Task: estimate the DFT (r2SCAN) result for a Zn atom (bonded to 3 O; to 4 O without the defect; 2.53 Å from the defect) at an O vacancy holding two H (charge +2; as one H on metal and a hydroxyl; the missing O was bonded to 3 Zn; nearest metals Zn at 1.8 Å, Zn at 2.2 Å, Zn at 2.5 Å, Zn at 3.2 Å and In at 3.7 Å) in amorphous InGaZnO4 quenched at 270 K/ps (remark: such values missed their lab check; a learned potential made the glass).
Answer: nuclear quadrupole coupling constant C_Q of ⁶⁷Zn 45.3 MHz and η (EFG) 0.50

Q: What does HSE06 on r2SCAN geometries give for a Zn atom (bonded to 4 O; to 5 O without the defect; 2.49 Å from the defect) at an O vacancy (charge +2; the missing O was bonded to 1 In, 1 Ga and 2 Zn; nearest metals In at 2.3 Å, Zn at 2.4 Å, Zn at 2.5 Å, Ga at 3.1 Å and Zn at 3.2 Å) in a-In–Ga–Zn–O with cation ratio In:Ga:Zn = 4:1:1 (remark: such values missed their lab check; a learned potential made the glass; includes a lasting rearrangement of the glass)?
A: The nuclear quadrupole coupling constant C_Q of ⁶⁷Zn is -19.3 MHz.

Task: estimate the HSE06 on r2SCAN geometries result for a Zn atom (bonded to 4 O; 3.99 Å from the defect) at an O vacancy (charge 0; the missing O was bonded to 1 In, 1 Ga and 1 Zn; nearest metals Ga at 1.6 Å, Zn at 1.7 Å, In at 2.3 Å, In at 3.0 Å and Zn at 3.1 Å) in a-In–Ga–Zn–O with cation ratio In:Ga:Zn = 4:2:3 (remark: such values missed their lab check; a learned potential made the glass).
Answer: nuclear quadrupole coupling constant C_Q of ⁶⁷Zn 16.2 MHz

Q: What does HSE06 on r2SCAN geometries give for a Zn atom (bonded to 4 O; 3.82 Å from the defect) at an O vacancy holding one H (charge -1; as H on metal; the missing O was bonded to 1 Ga and 3 Zn; nearest metals Zn at 1.4 Å, Zn at 1.4 Å, Zn at 1.6 Å, Zn at 3.4 Å and Zn at 3.4 Å) in a-In–Ga–Zn–O with cation ratio In:Ga:Zn = 1:3:6 (remark: such values missed their lab check; a learned potential made the glass; metals trap two of the electrons, and in HSE06 such forms are almost never as stable as charge +1)?
A: The nuclear quadrupole coupling constant C_Q of ⁶⁷Zn is -16.5 MHz.

Q: What does HSE06 on r2SCAN geometries give for a Zn atom (bonded to 3 O; to 4 O without the defect; 2.51 Å from the defect) at an O vacancy holding two H (charge +2; as one H on metal and a hydroxyl; the missing O was bonded to 1 In and 3 Zn; nearest metals Zn at 1.9 Å, Zn at 1.9 Å, In at 2.4 Å, Zn at 2.5 Å and Zn at 3.0 Å) in indium zinc oxide (amorphous, 1 In per 3 Zn) (remark: such values missed their lab check; a learned potential made the glass)?
A: The nuclear quadrupole coupling constant C_Q of ⁶⁷Zn is 49.1 MHz.

Task: estimate the LAK on r2SCAN geometries result for a Zn atom (bonded to 4 O; 3.99 Å from the defect) at interstitial H (charge -1; as H on metal; nearest metals Zn at 1.6 Å, Zn at 1.8 Å, In at 2.9 Å, Zn at 3.0 Å and In at 3.3 Å) in amorphous In-Ga-Zn oxide (In:Ga:Zn = 1:1:4) (remark: such values missed their lab check; a learned potential made the glass; usually not the lowest form at this charge).
Answer: nuclear quadrupole coupling constant C_Q of ⁶⁷Zn 23.0 MHz

Task: estimate the HSE06 on r2SCAN geometries result for a Zn atom (bonded to 4 O; 3.35 Å from the defect) at an O vacancy holding one H (charge +1; as H on metal; the missing O was bonded to 1 In and 2 Ga; nearest metals Ga at 2.0 Å, In at 2.0 Å, Ga at 2.4 Å, Ga at 3.5 Å and Zn at 3.5 Å) in a-In–Ga–Zn–O with cation ratio In:Ga:Zn = 2:3:1 (remark: such values missed their lab check; a learned potential made the glass).
Answer: nuclear quadrupole coupling constant C_Q of ⁶⁷Zn -24.3 MHz

Q: What does HSE06 on r2SCAN geometries give for a Zn atom (bonded to 5 O; 3.55 Å from the defect) at an O vacancy (charge 0; the missing O was bonded to 2 Ga and 1 Zn; nearest metals Ga at 1.6 Å, Ga at 1.6 Å, Zn at 2.4 Å, Zn at 3.2 Å and Zn at 3.6 Å) in a-In–Ga–Zn–O with cation ratio In:Ga:Zn = 1:1:2 (remark: such values missed their lab check; a learned potential made the glass)?
A: The nuclear quadrupole coupling constant C_Q of ⁶⁷Zn is 23.7 MHz.

Q: What does HSE06 on r2SCAN geometries give for a Zn atom (bonded to 5 O; 3.62 Å from the defect) at an O vacancy (charge 0; the missing O was bonded to 4 In; nearest metals In at 1.7 Å, In at 2.3 Å, In at 2.6 Å, In at 2.7 Å and Ga at 3.4 Å) in a-In–Ga–Zn–O with cation ratio In:Ga:Zn = 10:1:1 (remark: such values missed their lab check; a learned potential made the glass; it may ionize in a larger cell)?
A: The nuclear quadrupole coupling constant C_Q of ⁶⁷Zn is 16.4 MHz.

Q: What does LAK on r2SCAN geometries give for a Zn atom (bonded to 4 O; 2.91 Å from the defect) at interstitial H (charge -1; as a hydroxyl; nearest metals In at 2.6 Å, In at 2.7 Å, In at 2.7 Å, Zn at 2.9 Å and Zn at 3.1 Å) in amorphous In-Zn oxide (In:Zn = 1:1) (remark: such values missed their lab check; a learned potential made the glass; metals trap two of the electrons, and in HSE06 such forms are almost never as stable as charge +1; includes a lasting rearrangement of the glass)?
A: The nuclear quadrupole coupling constant C_Q of ⁶⁷Zn is 12.8 MHz.

Task: estimate the LAK on r2SCAN geometries result for a Zn atom (with a share of the trapped electrons; neighbours O at 1.91, 2.02 and 2.07 Å; nearest metal Zn at 2.58 Å; 1.79 Å from the defect) at an O vacancy (charge 0; the missing O was bonded to 1 In and 3 Zn; nearest metals Zn at 1.7 Å, Zn at 1.8 Å, Zn at 2.1 Å, In at 2.2 Å and Zn at 2.9 Å) in indium zinc oxide (amorphous, 1 In per 5 Zn) (remark: such values missed their lab check; a learned potential made the glass; it may ionize in a larger cell).
Answer: nuclear quadrupole coupling constant C_Q of ⁶⁷Zn -16.9 MHz and η (EFG) 0.60

Task: estimate the DFT (r2SCAN) result for a Zn atom (bonded to 4 O; to 5 O without the defect; 2.30 Å from the defect) at interstitial H (charge -1; as a hydroxyl; nearest metals Zn at 2.3 Å, Zn at 2.4 Å, Zn at 2.5 Å, In at 2.5 Å and Zn at 2.7 Å) in a-In–Ga–Zn–O with cation ratio In:Ga:Zn = 2:1:3 (remark: such values missed their lab check; a learned potential made the glass; it may ionize in a larger cell; metals trap two of the electrons, and in HSE06 such forms are almost never as stable as charge +1; includes a lasting rearrangement of the glass).
Answer: nuclear quadrupole coupling constant C_Q of ⁶⁷Zn 13.8 MHz and η (EFG) 0.52

Task: estimate the HSE06 on r2SCAN geometries result for a Zn atom (bonded to 4 O at 1.90 to 2.15 Å) in indium zinc oxide (amorphous, 1 In per 2 Zn) (sample 2, generated by quenching, no defect introduced) (remark: such values missed their lab check; a learned potential made the glass).
Answer: nuclear quadrupole coupling constant C_Q of ⁶⁷Zn 26.3 MHz

Task: estimate the HSE06 on r2SCAN geometries result for a Zn atom (bonded to 5 O at 1.96 to 2.35 Å) in a-In–Ga–Zn–O with cation ratio In:Ga:Zn = 5:1:3 (sample 2, generated by quenching, no defect introduced) (remark: such values missed their lab check; a learned potential made the glass).
Answer: nuclear quadrupole coupling constant C_Q of ⁶⁷Zn -13.0 MHz

Task: estimate the DFT (r2SCAN) result for a Zn atom (bonded to 4 O; 3.74 Å from the defect) at an O vacancy holding one H (charge -1; as H on metal; the missing O was bonded to 1 Ga and 3 Zn; nearest metals Zn at 1.5 Å, Zn at 1.6 Å, Zn at 1.8 Å, Zn at 2.0 Å and Zn at 3.3 Å) in gallium zinc oxide (amorphous, 1 Ga per 2 Zn) (remark: such values missed their lab check; a learned potential made the glass; metals trap two of the electrons, and in HSE06 such forms are almost never as stable as charge +1).
Answer: nuclear quadrupole coupling constant C_Q of ⁶⁷Zn -20.9 MHz and η (EFG) 0.29

Task: estimate the DFT (r2SCAN) result for a Zn atom (bonded to 5 O; 2.29 Å from the defect) at interstitial H (charge -1; as a hydroxyl; nearest metals Zn at 2.3 Å, Zn at 2.3 Å, Zn at 2.5 Å, In at 2.6 Å and Ga at 2.7 Å) in amorphous In-Ga-Zn oxide (In:Ga:Zn = 5:1:6) (remark: such values missed their lab check; a learned potential made the glass; it may ionize in a larger cell; metals trap two of the electrons, and in HSE06 such forms are almost never as stable as charge +1; includes a lasting rearrangement of the glass).
Answer: nuclear quadrupole coupling constant C_Q of ⁶⁷Zn -11.0 MHz and η (EFG) 0.42

Q: What does DFT (r2SCAN) give for a Zn atom (bonded to 4 O; 3.92 Å from the defect) at interstitial H (charge -1; as H on metal; nearest metals Zn at 1.5 Å, Ga at 2.1 Å, In at 3.3 Å, Zn at 3.4 Å and Ga at 3.5 Å) in amorphous In-Ga-Zn oxide (In:Ga:Zn = 1:2:1) (remark: such values missed their lab check; a learned potential made the glass; usually not the lowest form at this charge; includes a lasting rearrangement of the glass)?
A: The nuclear quadrupole coupling constant C_Q of ⁶⁷Zn is 16.7 MHz and the η (EFG) is 0.78.

Task: estimate the DFT (r2SCAN) result for a Zn atom (neighbours O at 1.94, 2.04 and 2.06 Å; H at 1.65 Å; nearest metal Zn at 2.82 Å; 1.65 Å from the defect) at an O vacancy holding one H (charge +1; as H on metal; the missing O was bonded to 2 In and 2 Zn; nearest metals Zn at 1.8 Å, Zn at 2.0 Å, In at 2.3 Å, In at 2.6 Å and Ga at 3.4 Å) in a-In–Ga–Zn–O with cation ratio In:Ga:Zn = 2:1:1 (remark: such values missed their lab check; a learned potential made the glass).
Answer: nuclear quadrupole coupling constant C_Q of ⁶⁷Zn -15.4 MHz and η (EFG) 0.67

Q: What does DFT (r2SCAN) give for a Zn atom (bonded to 5 O at 1.90 to 2.40 Å) in a-In–Ga–Zn–O with cation ratio In:Ga:Zn = 3:1:1 (sample 4, generated by quenching, no defect introduced) (remark: such values missed their lab check; a learned potential made the glass)?
A: The nuclear quadrupole coupling constant C_Q of ⁶⁷Zn is 19.0 MHz and the η (EFG) is 0.45.

Q: What does DFT (r2SCAN) give for a Zn atom (bonded to 4 O; 3.89 Å from the defect) (the higher in coupling of 2 such) at interstitial H (charge +1; as a hydroxyl; nearest metals Zn at 2.6 Å, Zn at 2.7 Å, Zn at 2.8 Å, Zn at 3.0 Å and Zn at 3.0 Å) in gallium zinc oxide (amorphous, 1 Ga per 5 Zn) (remark: such values missed their lab check; a learned potential made the glass; includes a lasting rearrangement of the glass)?
A: The nuclear quadrupole coupling constant C_Q of ⁶⁷Zn is 17.6 MHz and the η (EFG) is 0.52.

Q: What does HSE06 on r2SCAN geometries give for a Zn atom (bonded to 5 O; 2.46 Å from the defect) at interstitial H (charge +1; as a hydroxyl; nearest metals Ga at 2.3 Å, Zn at 2.5 Å, In at 2.5 Å, Ga at 2.6 Å and Zn at 2.9 Å) in a-In–Ga–Zn–O with cation ratio In:Ga:Zn = 2:1:2 (remark: such values missed their lab check; a learned potential made the glass)?
A: The nuclear quadrupole coupling constant C_Q of ⁶⁷Zn is 19.1 MHz.